Simulation summary

r2SCAN+rVV10 run on Ti2SeS3 [C2/m, no. 12] finished: incompressibility = 40 GPa